First-principles data

When Li2SrCaCl6 (#146) is calculated with r2SCAN+rVV10 shifted to the HSE06 gap, the refractive index perpendicular to the c axis at 589 nm is 1.72 and the refractive index n in the crystallographic c direction at λ = 589 nm is 1.70.
We ran r²SCAN on Ti2Ni3Si4 (Cmce) and found that its 3d-projected electron count per Ti site in the occupied bands is 3.1, its band center ε_3d − E_F of occupied Ti states is -2.16 eV, its 3d-projected electron count per Ni site in the occupied bands is 8.9, its band center ε_3d − E_F of occupied Ni states is -2.99 eV, its 3p-projected electron count per Si site in the occupied bands is 3.0 and its band center ε_3p − E_F of occupied Si states is -4.70 eV.